Crystal	Symmetry	Case	Theory	Remark	Result
NiCoSi4 (nickel cobalt silicide)	R-3m	-	PBEsol	-	electronic density of states near the Fermi level (within about 0.4 eV) 0.205 states/eV per atom
ordered Mg0.5Cd0.5Zn2Rh4Si	I4/mmm	[001]–[100] shear strain: +1.5%	r2SCAN	-	electronic density of states near the Fermi level (within about 0.4 eV) 0.314 states/eV per atom; strain energy 0.997 meV per atom; shear stress 1.557 GPa
BaSrGa6AlIn	Imm2	-	r2SCAN	doubtful	electronic density of states near the Fermi level (within about 0.4 eV) 0.291 states/eV per atom
σ-Ta2Al	P42/mnm	-	optPBE-vdW	-	electronic density of states near the Fermi level (within about 0.4 eV) 0.640 states/eV per atom